Formula & Space group & Theory & Result \\
\hline
Sc$_{3}$Pd & No. 71 & r2SCAN & maximum ρλ over the transport axes 13.4 ×10⁻¹⁶ Ω m² \\
SrNi$_{2}$Zn & No. 166 & r2SCAN & maximum ρλ over the transport axes 31.5 ×10⁻¹⁶ Ω m² \\
Sc3CrAl3Si2 & P-62m & r2SCAN & maximum ρλ over the transport axes 86.5 ×10⁻¹⁶ Ω m² \\
ZrTi4N2 & R-3m & r2SCAN & maximum ρλ over the transport axes 52.4 ×10⁻¹⁶ Ω m² \\
Zn$_{2}$Ga$_{5}$ & No. 166 & r2SCAN & maximum ρλ over the transport axes 8.03 ×10⁻¹⁶ Ω m² \\
YPt$_{6}$Sn & No. 123 & r2SCAN & maximum ρλ over the transport axes 17.5 ×10⁻¹⁶ Ω m² \\
Hf$_{3}$Rh$_{2}$Pd & No. 123 & r2SCAN & maximum ρλ over the transport axes 14.6 ×10⁻¹⁶ Ω m² \\
FeIr$_{6}$Ga$_{5}$ & No. 71 & r2SCAN & maximum ρλ over the transport axes 28.8 ×10⁻¹⁶ Ω m²; transport spin polarization 76 % \\
Sc$_{2}$SbTe & No. 194 & r2SCAN+rVV10 & maximum ρλ over the transport axes 42.2 ×10⁻¹⁶ Ω m² \\
Ca$_{5}$Pd$_{4}$ & No. 12 & r2SCAN & maximum ρλ over the transport axes 31.4 ×10⁻¹⁶ Ω m² \\
Ba$_{4}$PtGa$_{3}$ & No. 25 & r2SCAN & maximum ρλ over the transport axes 48.4 ×10⁻¹⁶ Ω m² \\
Ta$_{2}$NbSi$_{6}$ & No. 21 & r2SCAN & maximum ρλ over the transport axes 20.6 ×10⁻¹⁶ Ω m² \\
Mn$_{3}$VSe$_{8}$ & No. 166 & r2SCAN+rVV10 & maximum ρλ over the transport axes 104 ×10⁻¹⁶ Ω m²; transport spin polarization 47 % \\
La2RuRh4B4 & Fmmm & r2SCAN & maximum ρλ over the transport axes 52.4 ×10⁻¹⁶ Ω m² \\
LaMg$_{2}$Sn$_{2}$ & No. 123 & r2SCAN & maximum ρλ over the transport axes 25.4 ×10⁻¹⁶ Ω m² \\
HfNbN & No. 129 & r2SCAN & maximum ρλ over the transport axes 12.8 ×10⁻¹⁶ Ω m² \\
HfNiPdZn & No. 119 & r2SCAN & maximum ρλ over the transport axes 40.2 ×10⁻¹⁶ Ω m² \\
Ca$_{3}$Au$_{2}$Ga & No. 123 & r2SCAN & maximum ρλ over the transport axes 16.9 ×10⁻¹⁶ Ω m² \\
La$_{4}$Ir$_{3}$ & No. 166 & r2SCAN & maximum ρλ over the transport axes 31.6 ×10⁻¹⁶ Ω m² \\
NiRh$_{4}$Pt$_{4}$ & No. 139 & r2SCAN & maximum ρλ over the transport axes 6.43 ×10⁻¹⁶ Ω m²; transport spin polarization 2 % \\
Sc4SnBiN2 & P-6m2 & r2SCAN & maximum ρλ over the transport axes 52.2 ×10⁻¹⁶ Ω m² \\
YIr$_{2}$Si & No. 141 & r2SCAN & maximum ρλ over the transport axes 39.0 ×10⁻¹⁶ Ω m² \\
SrPt$_{2}$GaGe & No. 129 & r2SCAN & maximum ρλ over the transport axes 37.3 ×10⁻¹⁶ Ω m² \\
Sc4AgIn & C2/m & r2SCAN & maximum ρλ over the transport axes 37.7 ×10⁻¹⁶ Ω m²; transport spin polarization -18 % \\